wurtzite lithium chloride by r2SCAN+rVV10 => density 1.75 g/cm³, energy above competing phases 19 meV/atom, cohesive energy 3.57 eV/atom; vs measured: LiCl (Fm-3m): density = 2.07 g/cm³ (theoretical density), cohesive energy = 682 kJ/mol, or 3.53 eV per atom (heats of formation)